DFT results

crystal, symmetry, functional, remark, result
SnMn4O8, "C2/m, No. 12", PBEsol, not the ground state, maximum site-projected spin moment 3.398 μB
GaAl2Ni3Gd3, "Amm2, No. 38", SevenNet-0 (machine-learned potential), -, formation energy per atom -0.62 eV atom⁻¹